Simulation summary

NiCuAl2 [Fm-3m, #225], (110) facet, 6.2 Å film
functional: r2SCAN meta-GGA
mean nearest-neighbor separation: 2.478 Å
film thickness measured between the outermost atomic centers: 4.218 Å
min. internuclear distance: 2.428 Å

GdPdSb [P63mc], (10-10) surface, 3.9 Å film
functional: DFT (PBEsol)
mean nearest-neighbor separation: 2.720 Å
film thickness measured between the outermost atomic centers: 3.728 Å
min. internuclear distance: 2.621 Å

Zr3S3Se2Te [Cm, #8], 2D sheet, 2 layers
functional: HSE06+D3
mean nearest-neighbor separation: 2.610 Å
separation of the outermost nuclei along the surface normal: 9.976 Å
mean interlayer d-spacing: 6.434 Å

CrIr4, thin (110)-oriented layer, about 8 Å thick ({210} on the underlying cubic axes), with Ni for the outermost Ir
functional: DFT (PBEsol)
mean nearest-neighbor separation: 2.504 Å
separation of the outermost nuclei along the surface normal: 7.074 Å
first-neighbor distance from a substitutional site to the film's host atoms: 2.424 Å

SrMnSb2 [P4/nmm, #129], (100) facet, 4.4 Å film
functional: DFT (PBEsol)
remark: not the ground state
mean nearest-neighbor separation: 2.822 Å
film thickness measured between the outermost atomic centers: 3.764 Å
min. internuclear distance: 2.579 Å

Na2TlNbO4 [I-42m, #121], (100) facet, 11.8 Å film
functional: DFT (PBEsol)
mean nearest-neighbor separation: 2.060 Å
film thickness measured between the outermost atomic centers: 10.69 Å
min. internuclear distance: 1.817 Å

perovskite SrIrO3 [Pnma, #62], (100) facet, 5.6 Å film
functional: r2SCAN meta-GGA
mean nearest-neighbor separation: 2.050 Å
film thickness measured between the outermost atomic centers: 5.093 Å
min. internuclear distance: 1.859 Å

Ga3AlPSb3, (11-20) film, about 8 Å thick (on the ordered crystal's own axes), with As for the outermost Sb
functional: DFT (PBEsol)
mean nearest-neighbor separation: 2.435 Å
separation of the outermost nuclei along the surface normal: 6.543 Å
first-neighbor distance from a substitutional site to the film's host atoms: 2.398 Å